Calculated properties

Ir(111)-(2×2) with 0.25 ML of O in fcc sites, surface Ir atom (bonded to 9 Ir, and to Cl of the adsorbate; 1.2 Å below the adsorbate-free surface's top heavy atom; one of 3 alike) beside reacted WCl6 (split into Cl5W (on Ir and O) and Cl (on Ir)), adsorbate coverage of 0.98 per nm² by r²SCAN on r²SCAN+rVV10 geometries (remark: other products may be lower) => Bader charge of Ir (ground state) 0.15 e, Bader charge of Ir (with the core hole, counting its charge) -0.03 e, range of the initial-state Ir 4f7/2 shifts over the like atoms (highest less lowest) 0.22 eV